First-principles data

1. bare Ru(0001) surface, surface Ru atom (bonded to 9 Ru, and to Cl of the adsorbate; level with the adsorbate-free surface's top heavy atom; one of 2 alike) beside intact adsorbed Si(nPr)Cl3, coverage = 0.99/nm2: r2SCAN ΔSCF on r2SCAN+rVV10 geometries (remark: its lab check passed, but had no case like this; at best metastable, as a reacted form is lower) core-level Ru 3d5/2 binding energy (from the Fermi level, calibrated to one measured line) 279.68 eV, core-level Ru 3d5/2 binding-energy shift (relative to the substrate's own line) -0.31 eV, initial-state part of the Ru 3d5/2 shift (relative to the substrate's own line) -0.25 eV, final-state (screening) part of the Ru 3d5/2 shift (relative to the substrate's own line) -0.06 eV
2. pristine RuAl(110), surface Ru atom (bonded to 6 Al and 4 Ru, and to Cl of the adsorbate; level with the adsorbate-free surface's top heavy atom; one of 3 alike) beside reacted SiCl4 (split into Cl2Si (on Ru) and 2 × Cl (on Al and Ru)), coverage = 1.00/nm2: PBEsol ΔSCF on r2SCAN+rVV10 geometries (remark: its lab check passed, but had no case like this; its calibration, in a metal, may not carry over; other products may be lower) core-level Ru 3d5/2 binding energy (from the Fermi level, calibrated to one measured line) 278.66 eV